First-principles data

| Crystal | Space group | Case | Method | Minimum optical phonon frequency ω_min at the Γ point (imaginary modes negative) [1/cm] |
|---|---|---|---|---|
| Sc2In2S | R-3m | -0.5% uniaxial strain along [11-20] | DFT (r2SCAN) | 51.08 |